Computed values

HSE06 on r²SCAN+rVV10 geometries run on Pbcn-phase HfO2 with Sc and Ta substituting 3.12% and 3.12% of the cations, respectively, cell and ions relaxed to zero stress, single Hf30ScTaO64 SQS cell (remark: not checked against measurements) finished: relative energy with respect to the ferroelectric Pca2_1 phase = -11.0 meV per formula unit
GGA-PBEsol run on tetragonal P42/nmc HfO2 co-doped with V on 6.25% of cation sites and N on 3.12% of anion sites, cell and ions relaxed to zero stress, single Hf30V2O62N2 SQS cell (remark: the same calculation in r2SCAN+rVV10 missed its lab check) finished: relative energy with respect to the ferroelectric Pca2_1 phase = 34.3 meV per formula unit
GGA-PBEsol run on ZrO2 + 6.25 at.% Gd (cation basis), orthorhombic Pbca, antipolar, with 1.56% of O sites empty to balance the dopant charge, cell and ions relaxed to zero stress, single Zr30Gd2O63 SQS cell (remark: not checked against measurements) finished: relative energy with respect to the ferroelectric Pca2_1 phase = -5.6 meV per formula unit
r²SCAN+rVV10 run on Sm-doped monoclinic Hf0.5Zr0.5O2 (P21/c) with Sm on 18.8% of cation sites and charge-compensating vacancies on 4.69% of O sites, cell and ions relaxed to zero stress, single Hf13Zr13Sm6O61 SQS cell (remark: not checked against measurements; the polar phase is strongly distorted; a more distorted form of the stress-free polar phase is lower) finished: relative energy with respect to the ferroelectric Pca2_1 phase = -4.4 meV per formula unit
r²SCAN run on HfO2 with the monoclinic P21/c structure and dual cation substitution by Lu (6.25%) and Nb (6.25%), cell and ions relaxed to zero stress, single Hf28Lu2Nb2O64 SQS cell (remark: not checked against measurements) finished: relative energy with respect to the ferroelectric Pca2_1 phase = -56.2 meV per formula unit
r²SCAN+rVV10 run on P21/c HfO2 with 3.12% of the cations replaced by Ce, cell and ions relaxed to zero stress, single Hf31CeO64 SQS cell (remark: not checked against measurements) finished: relative energy with respect to the ferroelectric Pca2_1 phase = -36.3 meV per formula unit
r²SCAN run on ZrO2 + 3.12 at.% La + 3.12 at.% Nb (cation basis), orthorhombic Pbca, antipolar, cell and ions relaxed to zero stress, single Zr30LaNbO64 SQS cell (remark: not checked against measurements) finished: relative energy with respect to the ferroelectric Pca2_1 phase = -9.8 meV per formula unit
r²SCAN run on Hf0.5Zr0.5O2 (Pbcn, SG 60) with titanium at 9.38% of cation sites, cell and ions relaxed to zero stress, single Zr15Hf14Ti3O64 SQS cell (remark: not checked against measurements) finished: relative energy with respect to the ferroelectric Pca2_1 phase = 18.5 meV per formula unit